DFT results

formula & case & functional & remark & result \\
\hline
amorphous InGaZnO4 of low density (5.53 g/cm³) & O atom (neighbours Ga at 1.83 Å (which has 4 O), In at 2.14 Å (6 O), Zn at 2.15 Å (4 O), In at 2.59 Å (5 O)), defect-free, quenched sample 7, 1 eV broadening, energy scale calibrated to ZnO's measured peak & r2SCAN with a full core hole & not checked against measurements; a learned potential made the glass & O K-edge absorption cross section at the 1st of 3 peaks 0.99 Mb; O K-edge absorption cross section at the 2nd of 3 peaks 0.96 Mb; photoabsorption cross-section σ at the 3rd of 3 O K-edge peaks 0.35 Mb \\
amorphous InZnO_x (In/Zn = 2/1) & O atom (neighbours Zn at 1.83 Å (which has 3 O), Zn at 1.97 Å (5 O), In at 2.04 Å (4 O); 2.59 Å from the defect) at an O vacancy (charge +2; the missing O was bonded to 1 In and 3 Zn; nearest metals Zn at 1.9 Å, Zn at 2.3 Å, Zn at 2.4 Å, In at 2.5 Å and In at 3.3 Å), broadened by 1 eV, energy scale aligned to the experimental peak of ZnO & LAK with a full core hole on r2SCAN geometries & not checked against measurements; a learned potential made the glass & O K-edge absorption cross section at the 1st of 4 peaks 0.84 Mb; O K-edge absorption cross section at the 2nd of 4 peaks 0.98 Mb; photoabsorption cross-section σ at the 3rd of 4 O K-edge peaks 0.49 Mb; σ$_{peak}$ (O K-edge, peak 4 of 4) 0.36 Mb \\
amorphous GaZnO_x (Ga/Zn = 5/1) & O atom (neighbours Ga at 1.84 Å (which has 4 O), Ga at 1.89 Å (5 O), Zn at 2.02 Å (5 O)), quenched, defect-free, sample ID 8, 1 eV broadening applied, energy calibrant: measured ZnO peak & r2SCAN with a full core hole & not checked against measurements; a learned potential made the glass & O K-edge absorption cross section at the 1st of 3 peaks 0.95 Mb; O K-edge absorption cross section at the 2nd of 3 peaks 1.19 Mb; photoabsorption cross-section σ at the 3rd of 3 O K-edge peaks 0.32 Mb \\
amorphous In-Ga oxide (In:Ga = 1:2) & O atom (neighbours Ga at 1.80 Å (which has 4 O), In at 2.10 Å (5 O), In at 2.31 Å (6 O)), defect-free, quenched sample 8, 1 eV broadening, energy scale calibrated to ZnO's measured peak & LAK with a full core hole on r2SCAN geometries & not checked against measurements; a learned potential made the glass & O K-edge absorption cross section at the 1st of 3 peaks 1.11 Mb; O K-edge absorption cross section at the 2nd of 3 peaks 0.98 Mb; photoabsorption cross-section σ at the 3rd of 3 O K-edge peaks 0.42 Mb \\
amorphous InGaO_x (In/Ga = 2/1) & O atom (neighbours Ga at 2.00 Å (which has 5 O), In at 2.09 Å (5 O), In at 2.16 Å (6 O), In at 2.44 Å (7 O)), quenched, defect-free, sample ID 2, 1 eV broadening applied, energy calibrant: measured ZnO peak & r2SCAN with a full core hole & not checked against measurements; a learned potential made the glass & O K-edge absorption cross section at the 1st of 3 peaks 1.00 Mb; O K-edge absorption cross section at the 2nd of 3 peaks 0.80 Mb; photoabsorption cross-section σ at the 3rd of 3 O K-edge peaks 0.39 Mb \\
amorphous InZnO_x (In/Zn = 5/1) & O atom (neighbours In at 2.09 Å (which has 5 O), In at 2.13 Å (5 O), In at 2.20 Å (6 O), In at 2.28 Å (5 O)), quenched, defect-free, sample ID 2, 1 eV broadening applied, energy calibrant: measured ZnO peak & r2SCAN with half a core hole & not checked against measurements; a learned potential made the glass & O K-edge absorption cross section at the 1st of 2 peaks 1.18 Mb; O K-edge absorption cross section at the 2nd of 2 peaks 1.03 Mb \\
amorphous oxide with a metal composition of In:Ga:Zn = 1:4:1 & O atom (of a hydroxyl; neighbours Ga at 1.91 Å (which has 5 O), In at 2.22 Å (5 O), Ga at 2.30 Å (5 O); H at 1.022 Å; 1.02 Å from the defect) at interstitial H (charge +1; as a hydroxyl; nearest metals Ga at 2.3 Å, In at 2.5 Å, In at 2.5 Å, Ga at 2.6 Å and Ga at 2.8 Å), broadened by 1 eV, energy scale aligned to the experimental peak of ZnO & LAK with a full core hole on r2SCAN geometries & not checked against measurements; a learned potential made the glass & O K-edge absorption cross section at the 1st of 2 peaks 0.77 Mb; O K-edge absorption cross section at the 2nd of 2 peaks 1.86 Mb \\
amorphous oxide with a metal composition of In:Ga:Zn = 2:1:3 & O atom (neighbours Zn at 1.90 Å (which has 4 O), Zn at 1.93 Å (4 O), In at 2.11 Å (6 O)), quenched, defect-free, sample ID 4, 1 eV broadening applied, energy calibrant: measured ZnO peak & r2SCAN with half a core hole & not checked against measurements; a learned potential made the glass & O K-edge absorption cross section at the 1st of 3 peaks 0.85 Mb; O K-edge absorption cross section at the 2nd of 3 peaks 1.08 Mb; photoabsorption cross-section σ at the 3rd of 3 O K-edge peaks 0.41 Mb \\
amorphous GaZnO_x (Ga/Zn = 1/5) & O atom (neighbours Ga at 1.80 Å (which has 4 O), Ga at 1.82 Å (4 O), Zn at 1.96 Å (4 O)), quenched, defect-free, sample ID 1, 1 eV broadening applied, energy calibrant: measured ZnO peak & r2SCAN with half a core hole & not checked against measurements; a learned potential made the glass & O K-edge absorption cross section at the 1st of 2 peaks 1.02 Mb; O K-edge absorption cross section at the 2nd of 2 peaks 1.58 Mb \\
amorphous In-Ga-Zn oxide (In:Ga:Zn = 1:3:6) & O atom (neighbours Ga at 1.94 Å (which has 4 O), Zn at 2.00 Å (5 O), Zn at 2.03 Å (4 O), In at 2.17 Å (5 O); 2.52 Å from the defect) at an O vacancy (charge +2; the missing O was bonded to 1 In, 1 Ga and 2 Zn; nearest metals Ga at 2.2 Å, Zn at 2.2 Å, Zn at 2.3 Å, In at 2.5 Å and Zn at 2.9 Å), 1 eV broadening, energy scale calibrated to ZnO's measured peak & LAK with a full core hole on r2SCAN geometries & not checked against measurements; a learned potential made the glass & O K-edge absorption cross section at the 1st of 3 peaks 0.98 Mb; O K-edge absorption cross section at the 2nd of 3 peaks 1.01 Mb; photoabsorption cross-section σ at the 3rd of 3 O K-edge peaks 0.40 Mb \\
amorphous oxide with a metal composition of In:Ga:Zn = 10:1:1 & O atom (of a hydroxyl; neighbours In at 2.16 Å (which has 5 O), In at 2.29 Å (6 O), In at 2.46 Å (6 O); H at 0.972 Å; 0.97 Å from the defect) at interstitial H (charge +1; as a hydroxyl; nearest metals In at 2.7 Å, In at 2.7 Å, In at 2.7 Å, In at 3.2 Å and In at 3.2 Å), broadened by 1 eV, energy scale aligned to the experimental peak of ZnO & r2SCAN with a full core hole & not checked against measurements; a learned potential made the glass; the structure isn't a minimum in HSE06 & O K-edge absorption cross section at the 1st of 2 peaks 1.61 Mb; O K-edge absorption cross section at the 2nd of 2 peaks 0.58 Mb \\
amorphous GaZnO_x (Ga/Zn = 1/1) & O atom (neighbours Ga at 1.85 Å (which has 4 O), Ga at 1.87 Å (4 O), Zn at 2.00 Å (3 O), Zn at 2.43 Å (4 O); 3.48 Å from the defect) at an O vacancy (charge 0; the missing O was bonded to 2 Ga and 1 Zn; nearest metals Ga at 1.4 Å, Zn at 1.8 Å, Ga at 2.1 Å, Ga at 3.3 Å and Zn at 3.3 Å), broadened by 1 eV, energy scale aligned to the experimental peak of ZnO & r2SCAN with a full core hole & not checked against measurements; a learned potential made the glass & O K-edge peak absorption cross section (single peak) 1.18 Mb \\